DFT results

MgCdGe2P4 [I-4] by a calculation of effective masses (r²SCAN on HSE06's structure, without spin-orbit coupling) => mean hole mass 0.51 mₑ, hole mass in the lightest direction 0.40 mₑ, hole mass in the heaviest direction 0.58 mₑ, density-of-states mass of the holes 0.55 mₑ, holes' distance to the next band at their edge 0.16 eV, holes' least distance to the next band, among the states near their edge 0.10 eV
Co4 Ge1 Mn3 [R-3m, rhombohedral] by r²SCAN => spin polarisation of the current, negative for the minority spin 100 %, lowest plasma frequency of any direction 2.37 eV, highest plasma frequency of any direction 2.90 eV, resistivity times mean free path 19.4 10⁻¹⁶ Ω m², resistivity times mean free path, along the best axis 17.6 10⁻¹⁶ Ω m², resistivity times mean free path, along the worst axis 24.1 10⁻¹⁶ Ω m²
Li16 Nb1 O48 Ta15 [Cm, monoclinic] by r²SCANh => net magnetic moment 0.00 μB per atom
C1 V3 [C222_1, orthorhombic] by r²SCAN => shear modulus 99 GPa, Young's modulus 259 GPa
Cd4 O1 S3 [Pmn2_1, orthorhombic], nitrogen substitutional on oxygen (N_O) by r²SCAN, against HSE06's band edges => defect's donor level, below the conduction-band bottom 1.31 eV, defect's acceptor level, above the valence-band top 0.93 eV, defect's deepest level, from the nearer band edge 0.84 eV
Bi3 Li1 S5 [C2/m, monoclinic] by r²SCAN => formation energy -0.62 eV per atom
Cu1 Sb1 Te2 [Pnma, orthorhombic] by the study of doping limits (r²SCAN+rVV10, against HSE06's band edges) => n-type doping limit below the conduction-band bottom 0.39 eV, p-type doping limit above the valence-band top -0.30 eV
In3 K1 Pt2 [C2/m, monoclinic], neutral vacancy on the indium sublattice (V_In) by r²SCAN => change of the net moment by a vacancy 0.00 μB
Lu3 O7 Sb1 [Cmcm, orthorhombic] by r²SCANh => calculated least direct gap 4.79 eV, calculated band gap with spin-orbit coupling 4.49 eV, density 9.12 g/cm³, energy above competing phases -30 meV/atom
Ir1 Mg3 O6 [R-3, rhombohedral], neutral vacancy on the oxygen sublattice (V_O), O-rich by r²SCAN => formation energy 2.84 eV
Sc1 Te1 [P6_3/mmc, hexagonal] by r²SCAN+rVV10 => elongation of the equilibrium shape 1.18, flatness of the equilibrium shape 1, mean surface energy of the equilibrium shape 0.79 J/m², formation energy of a 5 nm particle -1.187 eV per atom, sphericity of the equilibrium shape 0.93
PrRh2Pb [Pmma] by r²SCAN => bulk modulus 86 GPa